DFT results

Sb substituting for Se (4-fold site) in Np2Se5 (space group P42/nmc) (5% Sb) was studied in OFR2, where its N(E) within ~0.4 eV of EF equals 1.066 states/eV per atom, its spin polarization near EF equals 77.30 %, its net spin magnetisation per cell equals 25.01 μ_B and its largest on-site spin moment equals 3.369 μ_B.
The (101̄0) surface plane of Y₄Zn₃Al (space group R3̄m, #166) (film 4.3 angstroms in thickness) was studied in LDA, where its N(E) within ~0.2 eV of EF equals 1.094 states/eV per atom.
Within MACE-MPA-0 (machine-learned potential), a zinc substitutional on aluminum (Zn_Al) (11-fold site) in Fe₅Al₈ (space group I4̄3m, #217) (1/16 substitution) is found to have a substitution energy E_sub of 0.37 eV.
Within r2SCAN+SOC, a neutral tantalum antisite on the aluminum site (Ta_Al) (next to 8 Al, 1 Nb, 1 Ta and 2 W) in TaNbWAl₉ (space group Fmm2, #42) (36-site supercell, all Δμ = 0 relative to the elemental phases) (remark: doubtful: it includes the strain energy of another functional's geometry) is found to have a defect formation energy of 0.70 eV.
The (1 1 0) surface plane of Ag₄CuAl₃ (space group P2/m, #10) (film 9.8 angstroms in thickness) was studied in PBEsol, where its N(E) within ~0.2 eV of EF equals 0.294 states/eV per atom.
Within HSEsol, the (010) surface of Ta3Nb2Fe (space group Cmmm) (13.5 Å film) (remark: doubtful) is found to have a total magnetic moment per atom of 0.28 μ_B/atom.
Al4PAsSb2 (space group Pmm2) was studied in r2SCAN, where its unit cell dimension a equals 4.151 Å, its b lattice parameter equals 8.303 Å and its c-axis length equals 5.888 Å.
Within HSE06+D3(BJ), a neutral molybdenum antisite on the niobium site (Mo_Nb) (site 1 of 2) in Nb₂MoVS₈ (space group Pmm2, #25) (24-site supercell, all Δμ = 0 relative to the elemental phases) (remark: doubtful: it includes the strain energy of another functional's geometry) is found to have a defect formation energy of 0.75 eV.
An antimony substitutional on titanium (Sb_Ti) in L12 TiPd₃ (space group Pm3̄m, #221) (1/8 substitution) was studied in PBEsol, where its substitution energy E_sub equals 1.15 eV.
The (112̄0) surface plane of HfCuZn (space group P6̄m2, #187) (film 10.7 angstroms in thickness) was studied in PBEsol, where its surface energy γ equals 1.96 J/m2.
Within HSE06, Ge3Si2C (space group P3m1) is found to have a N(E) within ~0.4 eV of EF of 0.053 states/eV per atom.
A germanium substitutional on tin (Ge_Sn) in Ti₅Ga₂Sn (space group Fmmm, #69) (1/4 substitution) was studied in r2SCAN+SOC, where its N(E) within ~0.4 eV of EF equals 1.135 states/eV per atom.
Within r2SCAN+rVV10, an oxygen substitutional on selenium (O_Se) in Cu₂ZnSnSe₄ (space group I4̄2m, #121) (1/16 substitution) is found to have a calculated energy of the lowest unoccupied state relative to the highest occupied state of 0.000 eV.
Within HSE06, the (1 1 0) surface plane of MnCo₂Ga₃ (space group P4/mmm, #123) (film 7.8 angstroms in thickness) is found to have a calculated Eg of 0.00 eV.
Within r2SCAN, a neutral Ag vacancy in CoAgAl2 (space group Fm-3m) (32-atom cell) is found to have a N(E) within ~0.4 eV of EF of 0.422 states/eV per atom, a spin polarization near EF of -42.34 % and a largest on-site spin moment of 1.501 μ_B.
A neutral cobalt antisite on the silicon site (Co_Si) in CoAlSi (space group P2₁/m, #11) (36-site supercell, all Δμ = 0 relative to the elemental phases) was studied in PBEsol, where its defect formation energy equals 1.11 eV.
Within r2SCAN, a neutral W vacancy (site 3 of 4) in TaW2N3 (space group P3m1) (48-atom cell) is found to have an average nearest-neighbor outward relaxation at the defect site of -0.034 Å and a largest displacement magnitude among host-lattice atoms of 0.213 Å.
Within PET-OMat-S (machine-learned potential), InGa6P3NSb3 (space group Cm) is found to have a volume of 23.4 Å³ per atom.
Within HSE06, Zr₄Au₄Al₃Ga (space group P4̄3m, #215) is found to have a volume of 20.6 Å³ per atom.
In2SnTeO8 (space group Cmmm) was studied in HSE06, where its calculated direct band gap equals 2.446 eV and its mh* (harmonic average over directions) equals 1.529 m_0.
The (0 0 1) surface plane of Ti₃Rh (space group Cmcm, #63) (film 17.5 angstroms in thickness) was studied in r2SCAN, where its N(E) within ~0.2 eV of EF equals 0.990 states/eV per atom.
A sodium substitutional on barium (Na_Ba) in Ba₂LaRuO₆ (space group P1̄, #2) (1/6 substitution) was studied in WC (remark: not the ground state), where its net spin magnetisation per cell equals 7.999 μ_B and its largest on-site spin moment equals 1.748 μ_B.
Within LDA, the (112̄0) surface plane of TiPdGe (space group P6̄m2, #187) (film 10.6 angstroms in thickness) (remark: doubtful: it includes the strain energy of another functional's geometry) is found to have a surface energy γ of 2.02 J/m2.
Within r2SCAN, the (110) surface of Y3Zn2Ga (space group P4/mmm) (9.9 Å film) is found to have an average nearest-neighbor distance of 3.031 Å, a slab thickness d between the centres of the outermost atoms of 7.601 Å and a shortest interatomic distance of 2.996 Å.
TiNi2Ga (space group P4/mmm) was studied in PBEsol, where its N(E) within ~0.2 eV of EF equals 0.802 states/eV per atom and its mean carrier speed at the Fermi energy equals 2.639 10⁵ m/s.
Within r2SCAN+D3(BJ)-ATM, a neutral titanium vacancy (V_Ti) (14-fold site) in Ti₅Ge₃ (space group Fmmm, #69) (Ti-rich environment, 32 atoms per supercell) is found to have a defect formation energy of 2.49 eV.
Within HSE06, a neutral germanium vacancy (V_Ge) in Ca₂AlGeP (space group P2₁/m, #11) (30-atom simulation cell) is found to have a calculated energy of the lowest unoccupied state relative to the highest occupied state of 0.451 eV.
A sulfur substitutional on selenium (S_Se) (next to 3 Cd and 1 Mg) in MgCd₆ZnSe₈ (space group I4̄m2, #119) (1/16 substitution) was studied in r2SCAN+rVV10, where its substitution energy E_sub equals -0.30 eV.
Within LDA, Ru substituting for Ta in BaTa2O6 (space group P-31m) (25% Ru) is found to have a calculated energy of the lowest unoccupied state relative to the highest occupied state of 0.226 eV.
mitrofanovite Pt₃Te₄ was studied in r2SCAN, where its N(E) within ~0.4 eV of EF equals 0.316 states/eV per atom.
Within LDA, a (100) film of BaRhPdSb2 (about 9 Å thick (on the ordered crystal's own axes), with Co for the outermost Rh) is found to have a total magnetic moment per atom of 0.07 μ_B/atom.
Within r2SCAN, Si substituting for Al (12-fold site) in Pd5Al6 (space group C2/m) (1 in 30) is found to have a N(E) within ~0.4 eV of EF of 0.298 states/eV per atom.